First-principles data

| formula | symmetry | case | method | remark | result |
|---|---|---|---|---|---|
| Rh₂CoAl₄ | P4/mmm, No. 123 | neutral aluminum vacancy (V_Al), supercell of 28 atoms | HSE12 | - | density of states within about 0.4 eV of the Fermi level 0.205 states/eV per atom |
| CoPdZn₆ | P4/mmm, No. 123 | neutral cobalt vacancy (V_Co), supercell of 32 atoms | r2SCAN+rVV10 | - | density of states within about 0.4 eV of the Fermi level 0.407 states/eV per atom |
| Pd₈Ga₂Ge | Immm, No. 71 | - | HSEsol | - | density of states within about 0.4 eV of the Fermi level 0.291 states/eV per atom |
| Ti₃Ir₂NiAl₃ | P-62m, No. 189 | substitutional gallium impurity at the aluminum site (Ga_Al), 1/9 substitution | r²SCAN | - | density of states within about 0.4 eV of the Fermi level 0.373 states/eV per atom |
| Ti₂MoAu | P4/mmm, No. 123 | neutral gold vacancy (V_Au), supercell of 32 atoms | r2SCAN+rVV10 | - | density of states within about 0.4 eV of the Fermi level 0.818 states/eV per atom |
| Ga3Bi | P4mm | - | r²SCAN | - | density of states within about 0.4 eV of the Fermi level 0.453 states/eV per atom |
| UFeGa | P-62m, No. 189 | - | r²SCAN | doubtful | density of states within about 0.4 eV of the Fermi level 1.198 states/eV per atom; spin polarisation near the Fermi level 54.85 %; largest spin moment on one atom 2.362 μB |
| Sc₃InO | R-3m, No. 166 | substitutional phosphorus impurity at the oxygen site (P_O), 1/7 substitution | HISS | - | density of states within about 0.4 eV of the Fermi level 0.587 states/eV per atom |
| Sr2PtPd3Ga4 | P-4m2 | - | GGA-PBEsol | - | density of states within about 0.4 eV of the Fermi level 0.516 states/eV per atom |
| Hf₂TiNi₄Ge₄ | Immm, No. 71 | neutral nickel-on-germanium antisite (Ni_Ge) (9-fold site), supercell of 33 atoms | GGA-PBEsol | - | density of states within about 0.4 eV of the Fermi level 0.556 states/eV per atom |
| CrW₅Os₂S₈ | P1, No. 1 | - | TASK | - | density of states within about 0.4 eV of the Fermi level 0.372 states/eV per atom |
| WIrRh2 | Amm2 | neutral Rh vacancy (site 3 of 3), 32-atom cell | HISS | - | density of states within about 0.4 eV of the Fermi level 0.415 states/eV per atom |